r2SCAN run on Ir2Mo6N3Os7 (P-62m, #189), (0001)-oriented surface finished: DFT-r2SCAN adsorption energy of atomic oxygen = -1.33 eV, DFT-r2SCAN adsorption energy of atomic nitrogen = -1.44 eV, nitrogen adsorption energy minus oxygen adsorption energy with the r2SCAN meta-GGA functional = -0.12 eV
r2SCAN run on Al2Co3Fe (P4/mmm, #123), (110)-oriented surface finished: DFT-r2SCAN adsorption energy of atomic oxygen = -0.79 eV
r2SCAN run on Au2PdPt2 (Pmmn, #59), (001)-oriented surface, slab: large finished: DFT-r2SCAN adsorption energy of atomic oxygen = 2.46 eV, ΔE_OOH* (r2SCAN) = 4.29 eV, atomic oxygen adsorption energy minus OOH adsorption energy from the r²SCAN meta-GGA = -1.82 eV